Q: What does r2SCAN give for an O atom (bonded to 2 In, 1 Ga and 1 Zn; 2.59 Å from the defect) at an O vacancy with one H 4.1 Å away (charge +1; as H on metal; the missing O was bonded to 2 Ga and 1 Zn; the metals nearest to the vacant site are Zn at 2.0 Å, Ga at 2.5 Å, Ga at 3.3 Å, In at 3.6 Å and In at 3.7 Å) in amorphous InGaZnO4 of low density (4.75 g/cm³) (remark: not checked against measurements; a learned potential made the glass; includes a lasting rearrangement of the glass; without the cell's charged background, about 0.2 eV higher per unit of positive charge; with the core hole its sign may differ)?
A: The initial-state O 1s binding-energy shift (relative to its element's mean in the defect-free film) is 0.21 eV and the initial-state O 1s binding-energy shift (relative to the same atom without the defect) is 0.04 eV.

Q: What does HISS give for a Si vacancy with added H near the interface of SiO2 on 4H-SiC(11-20) (2.3 Å into the 4H-SiC from interface 1) (remark: one site in one model; the defect moves or rebonds away from this site; its rebonding leaves an atom further out short of a bond; the passivant doesn't stay bonded at the defect; its depth differs with its charge; not checked against measurements)?
A: The passivation reaction energy (negative if exothermic) exchanging atoms with H2 molecules (Fermi level at mid-gap of 4H-SiC) is -1.21 eV.

Task: estimate the r2SCAN result for Sn diffusion along the Cu(111)/Al-terminated α-Al2O3(0001) coincidence interface (domain-matched at 13:4 surface unit cells, 13.9° twist, Al2O3 carrying strains of -4.2% and -4.2%) (remark: this method missed its lab check; an idealized interface; the cell's two interfaces act on each other across the thin layer).
Answer: energy of the substitutional Sn above the most stable state of Sn there 0.26 eV

Task: estimate the transition-state theory on PBEsol result for a single Mg atom adsorbed at the B step edge (triangular microfacet) of Rh(111) (remark: the same calculation in r2SCAN+rVV10 missed its lab check on barriers).
Answer: rate per path of hopping along the step's foot (25 °C) 7e+07 s⁻¹, rate per path of hopping along the step's foot (100 °C) 5.8e+08 s⁻¹, rate per path of hopping along the step's foot (250 °C) 6.5e+09 s⁻¹ and rate per path of hopping along the step's foot (400 °C) 2.5e+10 s⁻¹

Q: What does harmonic transition-state theory on optB88-vdW//rev-vdW-DF2 give for the reaction Si2H6* + I* → SiH3SiH2* + HI* on Si-terminated Mo5Si3(110) (remark: the same calculation in rev-vdW-DF2 missed its lab check on barriers; the path's real top is probably higher; only an estimate, as no saddle converged; a reactant or product has no intact minimum)?
A: The log10 of the backward rate constant in s⁻¹ (300 °C, per site at unit coverages) is 13.1.

Q: What does r2SCAN give for an O atom (bonded to 1 In and 3 Zn; 3.73 Å from the defect) at an O vacancy with one H 3.4 Å away (charge -1; as H on metal; the missing O was bonded to 4 Zn; the metals nearest to the vacant site are In at 1.8 Å, Zn at 1.9 Å, Zn at 1.9 Å, Zn at 2.7 Å and Zn at 3.1 Å) in amorphous ternary oxide containing indium and zinc in a mole ratio of 1 to 3 (remark: not checked against measurements; a learned potential made the glass; it may ionize in a larger cell; metals trap two of the electrons, and in HSE06 such forms are almost never as stable as charge +1; without the cell's charged background, about 0.2 eV higher per unit of positive charge; with the core hole its sign may differ)?
A: The initial-state O 1s binding-energy shift (relative to its element's mean in the defect-free film) is -0.26 eV and the initial-state O 1s binding-energy shift (relative to the same atom without the defect) is -0.13 eV.

Task: estimate the r2SCAN molecular dynamics result for the Te PKA in antimony(III) telluride (Sb2Te3) (tetradymite structure, site with 3 Sb neighbours, 140 atoms, T = 0 K, r2SCAN+rVV10 lattice, knock-on along [-1 0.34 0.66 -0.45] at 100° to the closest bond direction, path passing 1.7 Å from the Te atom 3.5 Å ahead, one run, E_PKA = 17.2 eV).
Answer: kinetic energy of the struck atom (at 881.63 fs) 0.12 eV

Q: What does r2SCAN give for an O atom (neighbours In at 2.13 Å (which has 5 O), In at 2.14 Å (5 O), In at 2.29 Å (5 O), In at 2.29 Å (5 O); 2.79 Å from the defect) at an O vacancy (charge +2; the missing O was bonded to 3 In and 1 Zn; nearest metals In at 2.0 Å, Zn at 2.2 Å, In at 2.2 Å, In at 2.9 Å and Zn at 3.1 Å) in amorphous indium gallium zinc oxide with an atomic ratio of In:Ga:Zn = 10:1:1 (remark: not checked against measurements; a learned potential made the glass; includes a lasting rearrangement of the glass; without the cell's charged background, about 0.2 eV higher per unit of positive charge; with the core hole its sign may differ)?
A: The initial-state O 1s binding-energy shift (relative to its element's mean in the defect-free film) is 0.70 eV and the initial-state O 1s binding-energy shift (relative to the same atom without the defect) is 0.68 eV.